At the rev-vdW-DF2 level, CF$_{2}$C(O)CC(CF$_{3}$)O/Rh(100) shows an adsorbate net charge from Bader charge analysis of -1.17 e, a work function shift on adsorption at 1 adsorbate per 1.82 nm² of 0.33 eV and a wavenumber of the stiffest harmonic adsorbate mode of 1313 1/cm.

According to r2SCAN+rVV10, Sn(NMe2)4 adsorbed on θ-TaN(0001), with a full layer of NH in the places of the next N (molecular adsorption, coverage 1.12 nm⁻²) (remark: an idealized termination) has a Q$_{Bader}$(adsorbate), net of 0.00 e and a ΔΦ$_{ads}$ of -0.35 eV.

At the rev-vdW-DF2 level, CH$_{2}$CHCHCH on the Al-terminated (10$\bar{1}$1) surface of Ni$_{2}$Al$_{3}$ shows an adsorbate net charge from Bader charge analysis of -2.24 e, a work function shift on adsorption at 1 adsorbate per 1.21 nm² of 0.00 eV and a wavenumber of the stiffest harmonic adsorbate mode of 2987 1/cm.

According to r2SCAN+rVV10, O3 adsorbed on fluorinated α-Al2O3(0001), with 5.1 terminal F and 5.1 bridging F per nm² (coverage 0.73 per nm², intact) has a Q$_{Bader}$(adsorbate), net of -0.03 e and an adsorption-induced vacuum level shift of -0.68 eV.

At the r2SCAN+rVV10 level, MgCp2 adsorbed on bare TiN(111), ending in Ti (molecular adsorption, coverage 1.08 nm⁻²) (remark: partly dissociated, with a bond stretched by over 18%; may include a change of the slab's magnetic state; the slab's magnetism is unchecked; the slab's magnetism is probably much exaggerated; at best metastable, as a reacted form is lower in r2SCAN+rVV10) shows a Q$_{Bader}$(adsorbate), net of -2.79 e, a ΔΦ$_{ads}$ of -1.44 eV and an adsorbate magnetic moment, Hirshfeld spin analysis, magnitude of 0.01 Bohr magnetons.

According to rev-vdW-DF2, CH3NC(CH3)NCH adsorbed on Al-terminated NiAl(100) has an adsorbate net charge from Bader charge analysis of -2.31 e, a work function shift on adsorption at 1 adsorbate per 1.0 nm² of -1.06 eV and a wavenumber of the stiffest harmonic adsorbate mode of 3054 1/cm.

At the r2SCAN+rVV10 level, OH adsorbed on the clean anatase TiO$_{2}$(001) surface (molecular adsorption, coverage 0.78 nm⁻²) (remark: the real surface's reconstruction is left out; the surface is metastable, as it has a lower form; a bond of the surface opens) shows a Q$_{Bader}$(adsorbate), net of -0.45 e, an adsorption-induced vacuum level shift of 0.68 eV and an adsorbate magnetic moment, Hirshfeld spin analysis, magnitude of 0.00 Bohr magnetons.

At the rev-vdW-DF2 level, CH$_{3}$C(CH$_{2}$)(CH$_{3}$)N adsorbed on Si-terminated Mo$_{3}$Si(110) with 14.8 × 10¹⁴ atoms/cm² of predeposited Si (in-plane cell area 1.35 nm²) (remark: the surface itself rearranges; an adsorbed state may be short-lived; the layer has a lower arrangement that the search missed) shows an adsorbate net charge from Bader charge analysis of -2.10 e, a work-function difference between the surface with and without the adsorbate of -0.41 eV and a wavenumber of the stiffest harmonic adsorbate mode of 3012 1/cm.

At the rev-vdW-DF2 level, adsorbed H atom on δ-phase Ni$_{2}$Si(100) (setting b < a < c) with Ni termination and a precoverage of 6.7 I per nm² (in-plane cell area 1.05 nm²) shows an adsorbate net charge from Bader charge analysis of -0.17 e, a work-function difference between the surface with and without the adsorbate of 0.04 eV and a wavenumber of the stiffest harmonic adsorbate mode of 1475 1/cm.

According to rev-vdW-DF2, Si2Cl6 adsorbed on Ni/Si-terminated NiSi(111) precovered with 0.6 iPr-dad per nm² (1.54 nm² cell, iPr-dad: 1,4-diisopropyl-1,4-diazabutadiene) has an adsorbate net charge from Bader charge analysis of -0.10 e, a work-function difference between the surface with and without the adsorbate of 0.14 eV and a wavenumber of the stiffest harmonic adsorbate mode of 579 1/cm.

At the rev-vdW-DF2 level, cyclo[CH$_{2}$CH$_{2}$CH$_{2}$CHCH$_{2}$CH$_{2}$CHCH] adsorbed on Al/Cu-terminated θ-CuAl$_{2}$(101) shows an adsorbate net charge from Bader charge analysis of -0.68 e, a work function shift on adsorption at 1 adsorbate per 1.41 nm² of -0.25 eV and a wavenumber of the stiffest harmonic adsorbate mode of 3050 1/cm.

According to rev-vdW-DF2, CH$_{3}$C(O)$_{2}$CHC(CH$_{3}$)O/Ir(100) has an adsorbate net charge from Bader charge analysis of -1.35 e, a work function shift on adsorption at 1 adsorbate per 1.19 nm² of -0.73 eV and a wavenumber of the stiffest harmonic adsorbate mode of 3086 1/cm.

According to rev-vdW-DF2, Si$_{2}$Cl$_{6}$ adsorbed on (112)-oriented, Si-terminated tetragonal MoSi$_{2}$ after predeposition of 16.9 Si atoms per nm² (in-plane cell area 1.24 nm²) (remark: the surface itself rearranges; the layer rearranges into a lower form than its reference; the layer has a lower arrangement that the search missed) has an adsorbate net charge from Bader charge analysis of -0.10 e, a work-function difference between the surface with and without the adsorbate of 0.01 eV and a wavenumber of the stiffest harmonic adsorbate mode of 575 1/cm.

At the r2SCAN+rVV10 level, Zr(NEtMe)4 adsorbed on hydroxylated bixbyite In2O3(111), with 3.4 bridging OH per nm² (coverage 0.56 per nm², intact) (remark: at best metastable, as a reacted form is lower in r2SCAN+rVV10; a bond of the surface opens) shows a Q$_{Bader}$(adsorbate), net of 0.12 e and an adsorption-induced vacuum level shift of -0.13 eV.

According to rev-vdW-DF2, SiH$_{3}$ adsorbed on the Si-terminated (011) surface of MnP-type RhSi (axes b < a < c) with 10.1 F per nm² adsorbed beforehand (in-plane cell area 1.58 nm²) (remark: the surface itself rearranges; the layer rearranges into a lower form than its reference; the layer has a lower arrangement that the search missed; may include a further rebuilding of the surface) has an adsorbate net charge from Bader charge analysis of 0.43 e, a work-function difference between the surface with and without the adsorbate of -0.09 eV and a wavenumber of the stiffest harmonic adsorbate mode of 2171 1/cm.

According to rev-vdW-DF2, Cp adsorbed on Si-terminated PtSi(011) (axes b < a < c) precovered with 15.8 Si per nm² (in-plane cell area 1.58 nm²) (remark: the search may have missed a lower arrangement of the layer) has an adsorbate net charge from Bader charge analysis of -1.76 e, a work-function difference between the surface with and without the adsorbate of -0.38 eV and a wavenumber of the stiffest harmonic adsorbate mode of 3105 1/cm.

According to rev-vdW-DF2, COOH on Cp-precovered Ru(10$\bar{1}$5) (1.8 Cp/nm²) (in-plane cell area 1.69 nm²) has an adsorbate net charge from Bader charge analysis of -0.53 e, a work-function difference between the surface with and without the adsorbate of -0.09 eV and a wavenumber of the stiffest harmonic adsorbate mode of 3457 1/cm.

At the rev-vdW-DF2 level, Al(CH3)3 adsorbed on Mo(110) precovered with 8.0 Cl per nm² (1.12 nm² cell) shows an adsorbate net charge from Bader charge analysis of 0.01 e, a work-function difference between the surface with and without the adsorbate of 0.25 eV and a wavenumber of the stiffest harmonic adsorbate mode of 3005 1/cm.

At the rev-vdW-DF2 level, Zr(CH3CH(CH2)CH3)Br3 adsorbed on Al-terminated D023-ZrAl3(110) shows an adsorbate net charge from Bader charge analysis of -1.44 e, a work function shift on adsorption at 1 adsorbate per 1.47 nm² of -0.08 eV and a wavenumber of the stiffest harmonic adsorbate mode of 2996 1/cm.

At the r2SCAN+rVV10 level, OH adsorbed on GaAs(110), with one OH on each top Ga and one H on each top As (molecular adsorption, coverage 0.74 nm⁻²) (remark: the surface is metastable, as it has a lower form; at best metastable, as a reacted form is lower in r2SCAN+rVV10; a bond of the surface opens) shows a Q$_{Bader}$(adsorbate), net of -0.57 e, an adsorption-induced vacuum level shift of 0.03 eV and an adsorbate magnetic moment, Hirshfeld spin analysis, magnitude of 0.21 Bohr magnetons.

At the rev-vdW-DF2 level, Si2Cl6 adsorbed on Si-terminated C54-TiSi2(111) precovered with 3.3 (Cp) per nm² (in-plane cell area 1.82 nm²) shows an adsorbate net charge from Bader charge analysis of -0.02 e, a work-function difference between the surface with and without the adsorbate of -0.05 eV and a wavenumber of the stiffest harmonic adsorbate mode of 593 1/cm.

According to rev-vdW-DF2, Si2Cl6 adsorbed on Co/Si-terminated CoSi(100) precovered with 1.3 iPr-amd per nm² (1.56 nm² cell, iPr-amd: N,N'-diisopropylacetamidinate) has an adsorbate net charge from Bader charge analysis of -0.80 e, a work-function difference between the surface with and without the adsorbate of 0.83 eV and a wavenumber of the stiffest harmonic adsorbate mode of 537 1/cm.

According to rev-vdW-DF2, Rh(CH2CHCH2)(CO)2 adsorbed on Al/Rh-terminated RhAl(110) precovered with 4.0 C2H5 per nm² (1.01 nm² cell) (remark: the layer rearranges into a higher form than its reference, and a lower one may exist) has an adsorbate net charge from Bader charge analysis of -0.69 e, a work-function difference between the surface with and without the adsorbate of -0.20 eV and a wavenumber of the stiffest harmonic adsorbate mode of 3150 1/cm.

At the r2SCAN+rVV10 level, MoO2Cl2 adsorbed on fluorinated hexagonal La2O3(0001), with 15.0 F per nm² (coverage 0.83 per nm², intact) (remark: one of several forms of this termination; the surface is metastable, as it has a lower form) shows a Q$_{Bader}$(adsorbate), net of 0.03 e and an adsorption-induced vacuum level shift of 0.09 eV.